r²SCAN+rVV10 run on ordered IrTe0.5S1.5 (301) surface (Pnma, No. 62) finished: work function Φ = 5.3 eV